reaction cyclo[CH2CH2CH2CHCH]* → cyclo[CH2CH2CHCHCH]* + H* on Si-terminated HfSi(210) (axes b < c < a); rev-vdW-DF2 (remark: not checked against measurements); ΔrE for separately adsorbed species 0.49 eV
hydrogenated amorphous silicon carbonitride (SiCN:H) with 21% H (modelled as Si46N32C26H28), reaction Si-H + H2 → Si-H + H2 of one molecule with one Si-H bond, at one 1.49 Å bond picked for a low transition state, with the attacked Si bonded to 1 H, 1 N and 2 C, and the leaving H to 1 Si; PBE0-D3(BJ) on r2SCAN+rVV10 geometries (remark: the same calculation in r2SCAN+rVV10 missed its lab check on reaction energies; the glass is a bond-switching model; this glass's gap and easiest reactions may be those of defects; an exchange, so it measures only a rearrangement of the glass); overall reaction energy from the separated molecule and glass to the reacted glass and gaseous by-product (negative if exothermic) 0.00 eV
Al2SiO5 with an amorphous structure, reaction Si-O + HCl → Si-Cl + H-O of one molecule with one Si-O bond, single typical site: bond length 1.63 Å, Si under attack with 4 O neighbors, departing O with 2 Si neighbors and a bond angle of 137°; r2SCAN on r2SCAN+rVV10 geometries (remark: the same calculation in r2SCAN+rVV10 missed its lab check on reaction energies; a learned potential made the glass; other bonds change too; the search is unsure in glasses with a metal; includes a lasting rearrangement of the glass); net reaction energy E_rxn (reference: molecule in vacuum and empty glass matrix, negative values favorable) 1.63 eV
elementary step TiF* + H* ⟶ Ti* + HF* on Si/Ti-terminated Ti5Si3(0001); RPBE//rev-vdW-DF2 (remark: this method puts whole depositions too far uphill; the program warned about an electronic state); ΔrE for separately adsorbed species 2.88 eV
surface decomposition of CH2NH* to CH2N* + H* on the Al termination of NiAl(100); RPBE//rev-vdW-DF2 (remark: not checked against measurements); ΔrE for separately adsorbed species 0.43 eV
AlN(10-10), with one NH2 on each top Al and one H on each top N, reaction N-AlMeCl* + NH2 → N-AlMe(NH2)* + Cl (ligand's substitution by a radical; following N-H* + AlMe2Cl → N-AlMeCl* + CH4; the grafted Al is bonded to one N and one NH2 of the surface), 0.93 nm² cell; RPBE//r2SCAN+rVV10 (remark: not checked against measurements); reaction energy with reactants and products at infinite separation 0.78 eV; energy of the adsorbed products relative to the separated reactants, prior to desorption -0.19 eV; E_des of the gas-phase product 0.97 eV
In2O3 with an amorphous structure, reaction In-O + H2 → In-H + H-O of one molecule with one In-O bond, a single bond of length 2.11 Å selected for low TS energy, target In bound to 5 O, departing O bound to 4 In at 105°, 109° and 121° from the bond; rev-vdW-DF2 on r2SCAN+rVV10 geometries (remark: the same calculation in r2SCAN+rVV10 missed its lab check on reaction energies; a learned potential made the glass; other bonds change too; the search is unsure in glasses with a metal; reducing the cations instead may be far more favourable; the molecule falls apart with no barrier; the attacked bond doesn't fully break); net reaction energy E_rxn (reference: molecule in vacuum and empty glass matrix, negative values favorable) -0.11 eV
(101) surface of α-cristobalite SiO2 with 4.9 Q³ silanols per nm², reaction O-SiH(NMe2)(OH)* + H2O → O-SiH(OH)2* + HNMe2 (co-reactant's ligand exchange; following O-H* + SiH(NMe2)3 → O-SiH(NMe2)2* + HNMe2 and then O-SiH(NMe2)2* + H2O → O-SiH(NMe2)(OH)* + HNMe2; the grafted Si is bonded to one O of the surface), A_cell = 1.63 nm²; HSE06-D3(BJ)//r2SCAN+rVV10 (remark: not checked against measurements; the by-product is still bonded); energy of the adsorbed products relative to the separated reactants, prior to desorption -0.22 eV; E_des of the gas-phase product 0.26 eV
SiH4* → SiH3* + H* on Si-terminated NbSi2(10-12) with 13.7 Si/nm² preadsorbed, slab cell with a surface area of 1.53 nm²; RPBE//rev-vdW-DF2 (remark: not checked against measurements; the layer has a lower arrangement that the search missed); ΔrE for separately adsorbed species -0.85 eV
amorphous HfSiO4, reaction Hf-O + HBr → Hf-Br + H-O of one molecule with one Hf-O bond, mean over 3 typical bonds; r2SCAN on r2SCAN+rVV10 geometries (remark: the same calculation in r2SCAN+rVV10 missed its lab check on reaction energies; a learned potential made the glass; the search is unsure in glasses with a metal; many such bonds gave no path; at some sites the attacked bond doesn't fully break); net reaction energy E_rxn (reference: molecule in vacuum and empty glass matrix, negative values favorable) 1.26 eV
Si0.5Ge0.5(100)-2×1 with one Cl saturating the dangling bond of each dimer atom, etch step (*Ge)2SiCl2 → the surface without it + SiCl2(g) (SiCl2 leaving; once the site has reacted with 1 Cl2), at the Si that starts bonded to Cl at 2.03, Cl at 2.09, Ge at 2.37 and Ge at 2.43 Å, whose 2.37 Å bond breaks, whose 2.43 Å bond breaks, 1.22 nm² cell; r2SCAN+rVV10 (remark: this method missed its lab check on desorption; includes the strain of a crowded layer; one random arrangement of the alloy); net energy change of the reaction ending in isolated products 1.46 eV
(0001) surface of α-Al2O3, hydroxylated with 15.3 bridging OH per nm², reaction O-H* + O-Ta(OH)4* → (O)2Ta(OH)3* + H2O (condensation; following O-H* + TaCl5 → O-TaCl4* + HCl and then O-TaCl4* + H2O → O-TaCl3(OH)* + HCl and then O-TaCl3(OH)* + H2O → O-TaCl2(OH)2* + HCl and then O-TaCl2(OH)2* + H2O → O-TaCl(OH)3* + HCl and then O-TaCl(OH)3* + H2O → O-Ta(OH)4* + HCl; the grafted Ta is bonded to one O and two OH of the surface), A_cell = 1.37 nm²; r2SCAN+rVV10 (remark: not checked against measurements); E(separated products) − E(initial state) 0.85 eV; energy of reaction to the separated products at the best site found 0.48 eV; ΔE_rxn to the adsorbed products, prior to product desorption 0.42 eV; E_des of the gas-phase product 0.43 eV
reaction CH* → C* + H* on Sc/Si-terminated ScSi(010) (axes c < a < b); RPBE//rev-vdW-DF2 (remark: not checked against measurements); ΔrE for separately adsorbed species 0.70 eV
hydrogen-covered Si0.25Ge0.75 (001) surface with 2×1 periodicity, apart from the reaction site, with in-plane lattice constrained to silicon (ε = −3.0%), reaction Cl* + H* → HCl(g) (recombinative desorption) at neighbouring atoms of two dimers in one row (Si-Cl and Si-H), in-plane supercell area 2.36 nm²; r2SCAN+rVV10 (remark: not checked against measurements; one random arrangement of the alloy); net reaction energy to the desorbed, separated products 3.24 eV
β-Si3N4(0001) (Cl: 6.0 nm⁻², NH: 6.0 nm⁻²), etch step (*N)2(*NH)SiCl + HF(g) → (*N)2SiClF + *NH2 (HF breaking the Si-N back bond (to *NH)), A_cell = 1.50 nm²; HSE06-D3(BJ)//r2SCAN+rVV10 (remark: not checked against measurements; other bonds change too); energy change on forming the product from the separated reactants at the most favourable site identified 1.44 eV
reaction iPr-amd* → CH3CH(CH3)NC(CH2)NCH(CH3)CH3* + H* on Co/Si-terminated CoSi2(110), iPr-amd: N,N'-diisopropylacetamidinate; RPBE//rev-vdW-DF2 (remark: not checked against measurements); ΔrE for separately adsorbed species 0.95 eV